Calculated properties

Calculations on hexagonal Ti<sub>3</sub>Ir<sub>2</sub>CoAl<sub>3</sub> (P-62m, hexagonal) with HISS yield a calculated band gap of 0.00 eV.
With HSE06 hybrid DFT, we obtain for cubic Li<sub>3</sub>Tl (Fm-3m, cubic) a frequency of the lowest Γ-point optical mode (negative values denote imaginary frequencies) of 183.3 1/cm.